formula, system, theory, remark, result
3C-SiC (space group F-43m) doped with 3.0×10²¹ cm⁻³ S occupying 6.25% of the Si sites, "non-SOC calculation, ordered array of charge-neutral dopants, undoped r2SCAN cell parameters, dopant point group 3m", DFT (r2SCAN), "not checked against measurements; another form is close in energy, and other methods may prefer it; the conduction band edge is ill-defined", conduction band edge shift ΔE_c on doping (lowest split level) -1.669 eV; spectral weight of the lowest sublevel of the split CBM 8 %; dopant-induced shift of the second-lowest CBM sublevel -0.888 eV; fraction of conduction-band-edge spectral weight in the second lowest of the split levels 8 %; energy shift upon doping of the third-lowest level of the split conduction band minimum 0.082 eV; spectral weight of the third-lowest level of the split bottom of the conduction band 65 %
4H-SiC (P63mc) with Mn on 6.25% of the Si sites (3.0×10²¹ cm⁻³), "periodic array of neutral dopants, site beside 4 C (quasi-cubic), at the undoped r2SCAN lattice, site symmetry 3m, no spin-orbit coupling", DFT (r2SCAN), "not checked against measurements; another form is close in energy, and other methods may prefer it; the conduction band edge is ill-defined", "spin-down (minority) shift on doping of the lowest branch of the split conduction band edge -0.231 eV; spectral weight of the lowest component of the split conduction band minimum in the minority-spin channel 18 %; ΔE_CBM (doped − undoped, 2nd-lowest sublevel, minority spin) -0.175 eV; host CBM character of the second-lowest CBM-derived minority-spin level 12 %; shift upon doping of the third-lowest split CB-edge level, spin-minority -0.127 eV; percentage spectral weight of the third-lowest split CBM level, minority-spin channel 31 %"
"S-doped GaP (F-43m, 7.7×10²⁰ cm⁻³, 3.12% of P sites substituted)", "periodic neutral impurities, r2SCAN lattice of the undoped host, spin-orbit coupling neglected", LAK on r2SCAN geometries, not checked against measurements, conduction band edge shift ΔE_c on doping (lowest split level) -0.061 eV; spectral weight of the lowest sublevel of the split CBM 87 %; dopant-induced shift of the second-lowest CBM sublevel 0.246 eV; fraction of conduction-band-edge spectral weight in the second lowest of the split levels 8 %
2H-WSe2 (P63/mmc) with Ge on 2.08% of the Se sites (6.7×10²⁰ cm⁻³), "bulk layered crystal, periodic array of neutral dopants, at the undoped r2SCAN+rVV10 lattice, no spin-orbit coupling", LAK on r2SCAN+rVV10 geometries, not checked against measurements, conduction band edge shift ΔE_c on doping (lowest split level) -0.049 eV; spectral weight of the lowest sublevel of the split CBM 33 %; dopant-induced shift of the second-lowest CBM sublevel 0.036 eV; fraction of conduction-band-edge spectral weight in the second lowest of the split levels 53 %
HfS2 (P-3m1) with 4.17% of the Hf sites occupied by Re (6.2×10²⁰ cm⁻³), "neutral dopants periodically arranged in the layered bulk, cell fixed to the undoped r2SCAN+rVV10 one, spin-orbit interaction omitted", LAK on r2SCAN+rVV10 geometries, not checked against measurements, "doping-induced conduction band edge shift ΔE_c for the lowest split level (majority spin) 0.051 eV; spectral weight of the lowest sublevel of the split conduction band edge (majority spin) 75 %; shift ΔE of the second-lowest CBM-derived majority-spin level upon doping 0.213 eV; spectral weight of the second-lowest level into which the conduction band edge splits, majority spin 9 %"
AlN (P63mc) at a doping level of 1.3×10²¹ cm⁻³ (2.78% substitution of N by O), "periodic neutral impurities, r2SCAN lattice of the undoped host, spin-orbit coupling neglected", HSE06 on r2SCAN geometries, not checked against measurements, conduction band edge shift ΔE_c on doping (lowest split level) -0.402 eV; spectral weight of the lowest sublevel of the split CBM 87 %; dopant-induced shift of the second-lowest CBM sublevel 0.950 eV; fraction of conduction-band-edge spectral weight in the second lowest of the split levels 12 %
BAs (F-43m) with O on 3.12% of the As sites (1.1×10²¹ cm⁻³), "periodic array of neutral dopants, at the undoped r2SCAN lattice, site symmetry mm2, no spin-orbit coupling", LAK on r2SCAN geometries, "not checked against measurements; another form is close in energy, and other methods may prefer it; the conduction band edge is ill-defined", "spin-down (minority) shift on doping of the lowest branch of the split conduction band edge -0.307 eV; spectral weight of the lowest component of the split conduction band minimum in the minority-spin channel 29 %; ΔE_CBM (doped − undoped, 2nd-lowest sublevel, minority spin) 0.071 eV; host CBM character of the second-lowest CBM-derived minority-spin level 23 %; shift upon doping of the third-lowest split CB-edge level, spin-minority 0.345 eV; percentage spectral weight of the third-lowest split CBM level, minority-spin channel 43 %"
"Mn-doped SiGe (F-43m, 7.3×10²⁰ cm⁻³, 3.12% of Ge sites substituted)", "ordered alloy phase, periodic dopants in the neutral charge state, undoped r2SCAN lattice vectors, spin-orbit effects omitted", DFT (r2SCAN), not checked against measurements; its carriers are neither clearly free nor bound, "spin-down (minority) shift on doping of the lowest branch of the split conduction band edge -0.065 eV; spectral weight of the lowest component of the split conduction band minimum in the minority-spin channel 78 %; ΔE_CBM (doped − undoped, 2nd-lowest sublevel, minority spin) 0.527 eV; host CBM character of the second-lowest CBM-derived minority-spin level 10 %"
In2O3 (Ia-3) with Se on 6.25% of the In sites (1.9×10²¹ cm⁻³), "periodic array of neutral dopants, site beside 6 O, at the undoped r2SCAN lattice, site symmetry 1, no spin-orbit coupling", LAK on r2SCAN geometries, "not checked against measurements; another form is close in energy, and other methods may prefer it", conduction band edge shift ΔE_c on doping (lowest split level) -1.570 eV; spectral weight of the lowest sublevel of the split CBM 19 %; dopant-induced shift of the second-lowest CBM sublevel 0.330 eV; fraction of conduction-band-edge spectral weight in the second lowest of the split levels 69 %
In2O3 in the Ia-3 structure with 3.12% substitution of In by Bi (9.5×10²⁰ cm⁻³), "uncharged dopants in a regular array, each next to 6 oxygen atoms, r2SCAN lattice as before doping, point symmetry -3 at the dopant, SOC ignored", DFT (r2SCAN), "not checked against measurements; another form is close in energy, and other methods may prefer it; the conduction band edge is ill-defined", conduction band edge shift ΔE_c on doping (lowest split level) -0.956 eV; spectral weight of the lowest sublevel of the split CBM 40 %; dopant-induced shift of the second-lowest CBM sublevel 0.481 eV; fraction of conduction-band-edge spectral weight in the second lowest of the split levels 58 %